DFT results

| Crystal | Space group | Case | Theory | Remark | Result |
|---|---|---|---|---|---|
| cubic Y2O3 | - | Sc substituting for Y, charge +1, spin 1/2, on the Y site with 6 O at a mean 2.28 Å, about C1 symmetry, nucleus: Sc with 6 O at 2.07 to 2.29 Å, part of the defect, 2.29 Å from the atom with the most spin | PBEsol on HSE06 geometries | - | local spin population from Voronoi analysis -0.008 electrons |
| InAs (F-43m) at a substitutional P doping level of 2.8×10²⁰ cm⁻³ (As-site dopant fraction x = 1.56%) | - | neutral dopant repeated periodically, cell clamped at the dopant-free r2SCAN+rVV10 lattice, SO coupling ignored | LAK on r²SCAN geometries | the same calculation in HSE06 missed its lab check | theoretical bandgap shift upon doping, measured between the host-like band edges 0.004 eV |
| Hf(MeCp)2(NH) adsorbed on Hf/N-terminated HfN(100) | - | - | optB88-vdW//rev-vdW-DF2 | the same calculation in rev-vdW-DF2 missed its lab check; an adsorbate's ring lies on the surface, and has nearly left its metal | E_form using solid Hf and CH4, NH3 and H2 gases as references 7.71 eV |
| fluorine-assisted abstraction H2O* + F* → HF* + OH* on Ru(0001) precovered with 11.8 F per nm² | - | lateral cell area: 1.02 nm² | harmonic transition-state theory on r²SCAN+rVV10//rev-vdW-DF2 | the same calculation in rev-vdW-DF2 missed its lab check on clean surfaces' barriers; an adsorbed state may be short-lived | base-10 logarithm of the per-site reverse rate constant in s⁻¹ at 300 °C and unit coverages 6.9 |
| Ge(111), with one H on each top Ge atom, after adsorbing 1.6 O per nm² | - | reaction O(g) → O(surface), 1.25 nm² cell | RPBE//r²SCAN+rVV10 | r2SCAN+rVV10 missed its lab check on metals | average reaction energy from zero to this coverage -5.18 eV |
| cuprite Cu2O | - | H interstitial, charge 0, D2d symmetry, local vibrational mode: the highest of 2 found about its light atoms | PBEsol at r²SCAN's lattice | - | harmonic vibrational frequency 1098 cm⁻¹ |
| the aqueous cleavage of the Si-O bond of Si(OH)2F-OSiH3 (a cluster model of SiO2) by HF2⁻ | - | 2 further explicit waters, etchant at 1 mol/L, associative path | r²SCAN-D4/SMD//B3LYP-D4 | this method missed its lab check; in ωB97M-V/SMD it lies below a neighboring minimum, so is no barrier from that side; the vibrations don't confirm a saddle | G_rel of the 2nd TS (H transfer, 25 °C, reference: reactants at infinite separation) 14.4 kJ/mol |
| amorphous Ta2O5 with 4.7 OH per nm² | - | C atom (in C8H19N2Ta; bonded to 2 H, N and C; C-N 1.47 Å, C-C 1.52 Å) of the adsorbed product of the step O-H* + O-Ta(NtBu)(NEt2)2* → (O)2Ta(NtBu)(NEt2)* + HNEt2 (earlier: Ta(NtBu)(NEt2)3 binds at O-H and loses NEt2 as HNEt2), coverage 0.79 per nm² | PBEsol ΔSCF on r²SCAN+rVV10 geometries | its lab check passed, but had no case like this; one small patch, and a learned potential made the glass; the surface is metastable, as it has a lower form; the product may have lower forms | C 1s BE (vs. E_vac of the adsorbate-free surface, one-point calibration to experiment) 290.02 eV |
| pristine GaAs(110) | - | surface Ga atom (bonded to 3 As, and to O of the adsorbate; 0.5 Å below the adsorbate-free surface's top heavy atom; one of 2 alike) beside intact adsorbed Si(OEt)4, adsorbed at an areal density of 0.74/nm² | r²SCAN ΔSCF on r²SCAN+rVV10 geometries | its lab check passed, but had no case like this; its calibration, in a metal, may not carry over | Ga 2p3/2 BE (vs. E_vac of the adsorbate-free surface, one-point calibration to experiment) 1122.10 eV |
| reaction MoO2(acac)2* → MoO2(CH3C(O)CC(CH3)O)(acac)* + H* on Mo(110) precovered with 9.1 NH per nm² | - | 1.75 nm² cell, acac: acetylacetonate | optB88-vdW//rev-vdW-DF2 | the same calculation in rev-vdW-DF2 missed its lab check on clean surfaces' barriers; the layer has a lower arrangement that the search missed; the layer rearranges into a higher form than its reference, and a lower one may exist; any barrier to entering the layer is left out | transition-state energy relative to the gas-phase reactant -3.87 eV |
| β-Si3N4(0001) functionalized with NH2 at 6.0/nm² and NH at 6.0/nm² | - | band of the rock of CH2 bonded to C and N (mixed with the rock of CH3 bonded to C; the lower in wavenumber of 2 such; one mode per cell) at the reacting site after the step N-Hf(NH2)(NEtMe)2* + NH3 → N-Hf(NH2)2(NEtMe)* + HNEtMe (earlier: Hf(NEtMe)4 binds at N-H and loses NEtMe as HNEtMe, then NH3 replaces the grafted group's NEtMe with NH2, releasing HNEtMe), A_cell = 1.5 nm² | r²SCAN+rVV10 | such values missed their lab check in r2SCAN+rVV10; the product may have lower forms | harmonic frequency 798 cm⁻¹; harmonic vibrational frequency upon H-to-D isotopic substitution 587 cm⁻¹ |
| Te1 Zn1 | - | H interstitial, total spin moment of 1 μB in the 0 charge state and 0 μB in the -1 charge state | r2SCAN | one charge is never the lowest (negative U) | mass-weighted displacement ΔQ between charge states 0 and -1 14.70 amu^½ Å; max. atomic displacement, 0/-1 2.39 angstrom |
| monoclinic ZrO2 | P21/c | Pt substituting for Zr, total spin moment of 1 μB in the +1 charge state and 0 μB in the 0 charge state | DD-r²SCAN | the host also self-traps holes; from an extrapolated curve; such barriers missed their lab check, and real ones can be far lower | hole capture barrier Eb (classical, CCD, initial charge state q = 0) 0.04 eV |
| α-cristobalite SiO2(101) surface with 4.9 single silanol groups per nm² | - | band of the Si-O stretch of OH bonded to Hf and Si (mixed with the C-C stretch of CH3 bonded to C; one mode per cell) at the reacting site after the step O-H* + Hf(OiPr)4 → O-Hf(OiPr)3* + iPrOH, A_cell = 1.6 nm² | PBEsol | such values missed their lab check in r2SCAN+rVV10; another conformer than in r2SCAN+rVV10; the product may have lower forms | harmonic frequency 858 cm⁻¹ |
| In-Ga-Zn oxide (amorphous, 2:1:1 metal atomic ratio) | - | O atom (bonded to 4 In; 2.78 Å from the defect) at an O vacancy (charge +2; the missing O was bonded to 3 In and 1 Zn; nearest metals In at 2.2 Å, In at 2.4 Å, In at 2.4 Å, Zn at 2.9 Å and Ga at 3.5 Å) | r2SCAN | such values missed their lab check; a learned potential made the glass; includes a lasting rearrangement of the glass | nuclear quadrupole coupling constant C_Q of ¹⁷O -3.02 MHz; electric field gradient asymmetry parameter 0.71 |
| Al1 N1 | - | Al vacancy next to Y substituting for Al, charge -2, spin 1/2, about Cs symmetry, nucleus: Al with 5 N at 1.86 to 2.23 Å, 1.86 Å from the atom with the most spin | r²SCAN on HSE06 geometries | the isotropic part lacks core polarization | isotropic hyperfine parameter a for ²⁷Al -32.1 MHz; ²⁷Al dipolar hyperfine coupling b (A∥ = a_iso + 2b) 0.55 MHz |
| perovskite CaTiO3 with 1 Sr for Ca and 1 Hf for Ti in 8 formula units | - | one quasi-random cell, stress-free, space group P1 | r²SCAN+rVV10 | not checked against measurements | average bond length dav of Ca 2.477 angstrom; shortest Ca bond length 2.305 angstrom; Ca effective coordination number 7.6; largest calcium shift from the ideal position 0.30 angstrom; average bond length dav of Sr 2.603 angstrom; shortest Sr bond length 2.419 angstrom |
| amorphous GaZnO_x (Ga/Zn = 5/1) | - | O atom (neighbours Ga at 1.82 Å (which has 4 O), Ga at 1.84 Å (4 O), Zn at 2.00 Å (3 O)), quenched sample no. 6, free of defects, convolved with a 1 eV broadening function, energies calibrated on the observed peak of ZnO | LAK with a full core hole on r²SCAN geometries | not checked against measurements; a learned potential made the glass | maximum cross-section σ_max of the 1st of 3 O K-edge absorption peaks 1.33 Mb; absolute height of the 2nd of 3 peaks in the oxygen K-edge absorption spectrum 0.99 Mb; maximum cross-section of the 3rd of 3 peaks in the O K-edge absorption spectrum 0.48 Mb |
| In-Ga-Zn oxide (amorphous, 3:1:1 metal atomic ratio) | - | O atom (neighbours In at 2.09 Å (which has 5 O), In at 2.14 Å (6 O), In at 2.18 Å (6 O), In at 2.31 Å (6 O)), quenched sample no. 7, free of defects, convolved with a 1 eV broadening function, energies calibrated on the observed peak of ZnO | r²SCAN with a full core hole | such values missed their lab check; a learned potential made the glass | X-ray absorption onset E_onset at the O K edge (0.25 Mb criterion) 531.85 eV; centroid energy of the O K-edge absorption spectrum between 528 and 548 eV 538.13 eV; 1st peak energy in O K-XANES (of 2 peaks) 534.0 eV; energy of the 2nd of 2 peaks in the O K-edge XANES 538.8 eV |
| (CH3)2NNH2* → N(CH3)2* + NH2* on iridium(111) with a preadsorbed acac layer of 3.1 acac per nm² | - | 1.61 nm² cell, acac: acetylacetonate | RPBE//rev-vdW-DF2 | the layer has a lower arrangement that the search missed; the layer rearranges into a higher form than its reference, and a lower one may exist; the search may have missed a lower arrangement of the layer; the reactant is unbound in this method, so this means little | activation barrier relative to the adsorbed reactant 2.18 eV |
| freestanding ZrO2 membrane with (-111) faces and 6 cation layers, derived from the monoclinic P21/c polymorph | - | clean surfaces, 2 Y substituting for Zr and 1 O vacancy per 44 Å² cell, dopants in the subsurface (second) cation layer | r²SCAN on r²SCAN+rVV10 geometries | the same calculation in r2SCAN+rVV10 missed its lab check; includes a move of the O vacancy to the surface | yttrium segregation energy with respect to the slab center (negative values favor segregation) -0.503 eV per Y |
| C1 Mo2 | Pbcn | Pd substituting for C | r2SCAN | - | net Bader charge of palladium -0.93 e; local magnetic moment on Pd 0 Bohr magnetons; Ω_rel 14.4 Å³; minimum Pd-Mo distance 2.31 angstrom |
| Hf1 O2 | Pca21 | Sc substituting for Hf next to Mg substituting for Hf, charge 0, spin 1/2, about C1 symmetry, nucleus: Hf with 7 O at 2.07 to 2.23 Å, 2.12 Å from the atom with the most spin | DD-PBE0 on HSE06 geometries | a lower, rearranged state exists; the electron may be partly the host's own | local spin population from Voronoi analysis -0.012 electrons |
| Si–Si bond breaking by HF attack on Si(SiH3)(OH)2-SiH3 in water (cluster model for Si) | - | 1 M etchant, 6 more waters treated explicitly, associative channel | ωB97M-V/C-PCM//B3LYP-D4 | this method missed its lab check; no saddle was found, so a constrained structure stands in for it | G_rel of the second TS (Si–Si bond rupture, 25 °C, zero at the isolated reactants) 71.1 kJ/mol |